α-quartz SiO2 [P3221], As on Si's site next to a vacancy of O, charge -1
functional: DFT (r2SCAN)
2-atom average of the Si net atomic charge (Bader) at 3.9 Å from the defect center: 3.21 e
q_Bader(O) for one atom 4.9 Å from the defect center: -1.62 e

Si(100)-(2×1) with two H per dimer, one on each dimer atom, reaction BuPO3H2 → O2P(OH)Bu* + H* (by O-H scission, opening one of the surface's Si-Si bonds; BuPO3H2 = butylphosphonic acid), 1.18 nm² of surface per supercell
functional: r²SCAN+rVV10
remark: not checked against measurements
reaction energy from the separated reactants to the adsorbed products: -1.12 eV

a-InGaZnO₄ (cooling rate 270 K/ps), Zn atom (neighbours O at 1.91, 1.97, 1.97 and 2.11 Å; nearest metal Ga at 2.79 Å), sample 5, generated by quenching, no defect introduced
functional: HSE06 ΔSCF on r²SCAN geometries
remark: not checked against measurements; a learned potential made the glass
Zn 2p BE shift vs. mean Zn BE of the defect-free film: -0.09 eV

hydroxylated (1̄11) surface of monoclinic HfO₂ with 2.3 terminal and 2.3 bridging OH groups per nm², O atom (bonded to C, and to Hf of the surface) of intact adsorbed hexafluoroacetylacetone (enol), surface coverage 0.76 nm⁻²
functional: HSE06 ΔSCF on r²SCAN+rVV10 geometries
remark: its lab check passed, but had no case like this; at best metastable, as a reacted form is lower; a bond of the surface opens
O 1s binding energy (referenced to the vacuum level of the adsorbate-free surface, calibrated to one measured line): 536.75 eV
O 1s core-level shift with respect to the substrate line: 1.55 eV

o-HfO₂ (Pca21) with 12.5 cation % Al filled layer by layer into adjacent cation planes stacked along [001] and compensating vacancies at 3.12% of the O positions, unstressed Hf₂₈Al₄O₆₂ supercell, single-domain, long axis labelled 1, positive 3 along the polarization relative to the fluorite parent phase
functional: hybrid DFT (HSE06)
remark: not checked against measurements
elastic stiffness coefficient c11 (Voigt notation): 238 GPa
elastic stiffness coefficient c22 (Voigt notation): 376 GPa
elastic stiffness coefficient c33 (Voigt notation): 375 GPa
elastic stiffness coefficient c23 (Voigt notation): 118 GPa
elastic stiffness coefficient c13 (Voigt notation): 51 GPa
elastic stiffness coefficient c12 (Voigt notation): 95 GPa

bare Cu(111) surface, one impact of a neutral 35 eV Ar atom, incident along the normal, on a line that passes 0.71 Å from Cu at the top and 1.90 Å from Cu at the top, slab at 0 K
functional: r²SCAN molecular dynamics
remark: not checked against measurements; one trajectory, not a mean
final translational energy E_f of scattered Ar: 5.84 eV
reflected Ar energy as a percentage of its incident energy: 16.7 %
angle of reflection θr of Ar relative to the normal: 26 degrees
total scattering angle of reflected Ar with respect to the incident beam direction: 154 degrees

amorphous Al₂O₃ with 7.2 OH/nm², reaction [CHO2]* + MoCl5 → Cl* + [CHO2]MoCl4* at a full inhibitor layer of HCOOH (bound by HCOOH + OH* → CHO2* + H2O; 4.5 per nm²), less one molecule per cell,, surface cell area 1.11 nm², p = 10 Pa
functional: transition-state theory on rev-vdW-DF2//r²SCAN+rVV10
remark: not checked against measurements; one patch of a glass that a learned potential made; other bonds change too; the product can fall back, so it assumes a further step that takes 1 s; the slab has a lower form; with estimated vibrations
log10 of net reaction events per site per second at 250 °C, disregarding competing reactions: -13.0
log10 of net reaction events per site per second at 400 °C, disregarding competing reactions: -13.2
log10 of net reaction events per site per second at 550 °C, disregarding competing reactions: -13.2

indium gallium oxide (amorphous, 1 In per 1 Ga), O atom (bonded to 2 In and 1 Ga; to 3 In and 1 Ga without the defect; 2.14 Å from the defect) at interstitial H (charge +1; as a hydroxyl; nearest metals In at 2.6 Å, In at 2.7 Å, In at 2.7 Å, In at 3.0 Å and Ga at 3.0 Å)
functional: LAK on r²SCAN geometries
remark: such values missed their lab check; a learned potential made the glass; includes a lasting rearrangement of the glass
C_Q(¹⁷O): -1.64 MHz

SiCl₂F₂ adsorbed at the Si-terminated (011) face of MnP-structured RhSi, with axes b < a < c
functional: detailed balance with unit sticking on optB88-vdW//rev-vdW-DF2
remark: the same calculation in rev-vdW-DF2 missed its lab check on binding energies
log10(kd/s⁻¹) for desorption at 200 °C: 11.5
log10(kd/s⁻¹) for desorption at 300 °C: 12.2
log10(kd/s⁻¹) for desorption at 400 °C: 12.6

pristine Ru(0001), C atom (bonded to H and 2 C; one of 2 alike) of intact adsorbed MgCp2, surface coverage 0.99 nm⁻²
functional: RPBE ΔSCF on r²SCAN+rVV10 geometries
remark: its lab check passed, but had no case like this; partly dissociated, with a bond stretched by over 18%
carbon 1s electron binding energy below the Fermi level after calibration against a single experimental peak: 284.30 eV